DFT results

crystal & space group & system & theory & result \\
\hline
CsGa(SeO$_{4}$)$_{2}$ & P$\bar{3}$ & - & r2SCAN+rVV10 & average volume per atom 15.7 Å^3/atom \\
Sc2BrF5 & P4/mmm & - & r2SCAN & high-frequency dielectric constant ε$_{∞}$ (r2SCAN) 2.48 \\
CaThPa$_{2}$O$_{8}$ & P4/mmm & - & r2SCAN & average volume per atom 13.4 Å^3/atom \\
Ba$_{4}$WO$_{7}$ & P2$_{1}$/c & - & HSE06 & calculated direct band gap 3.94 eV; crystallographic density D$_{x}$ 6.73 g/cc; E$_{compound}$ − E$_{competing}$ phases 9 meV/atom \\
alpha-SrSiO3 & C2/c & - & r2SCAN & Wulff shape elongation 1.44; equilibrium crystal shape (ECS) flatness 1.13; percentage of total facet area from the dominant form in the equilibrium morphology 27 %; ⟨γ⟩_Wulff 0.85 J m-2; 5 nm particle formation energy -3.163 eV/atom \\
NbV$_{7}$S$_{14}$ & P$\bar{3}$ & - & r2SCAN & G 38 GPa; elastic modulus (E) 94 GPa \\
CuTa3S6 & P6322 & - & r2SCAN & net magnetic moment μ 0.00 Bohr magnetons per atom \\
Mg$_{32}$BeV$_{7}$O$_{40}$ & P4/m & - & r2SCAN+U & ΔH$_{f}$ -2.85 eV/atom \\
Cu$_{8}$Pt$_{3}$IrTe$_{7}$I$_{8}$ & Cm & - & r2SCAN & average volume per atom 28.5 Å^3/atom \\
La$_{3}$CTe & Pnma & - & PBEsol & average volume per atom 26.2 Å^3/atom \\
NiZnP & F$\bar{4}$3m & (111) face, treated as non-magnetic & r2SCAN & surface formation energy 0.97 J m-2 \\
SrCaSiO$_{4}$ & P2$_{1}$/c & - & PBEsol, at the ground state's structure & estimated E$_{C}$ − E_5d(Ce³⁺) 0.47 eV \\